Calculated properties

| formula | symmetry | case | method | remark | result |
|---|---|---|---|---|---|
| quartz (silicon(IV) oxide) | P3_221 | (C_{O} + Cu_{i}) complex, charge +1, spin 1, about C1 symmetry, nucleus: O with 2 Si at 1.61 to 1.62 Å, 2.7 Å from the atom with the most spin | r²SCAN on HSE06 geometries | the ground state is unsure | quadrupole coupling eQVzz/h of ¹⁷O -4.83 MHz; net spin on the atom (in its Voronoi cell) 0.038 electrons |
| low-density a-InGaZnO4 (ρ = 5.24 g/cm³) | - | O atom (bonded to 2 Ga and 1 Zn; 3.71 Å from the defect) at an O vacancy holding one H (charge +1; as H on metal; the missing O was bonded to 1 In, 2 Ga and 1 Zn; nearest metals Ga at 2.0 Å, Ga at 2.0 Å, Zn at 2.1 Å, In at 2.4 Å and Zn at 3.7 Å) | HSE06 on r²SCAN geometries | such values missed their lab check; a learned potential made the glass; the structure isn't a minimum in HSE06 | quadrupole coupling C_Q of ¹⁷O 4.20 MHz |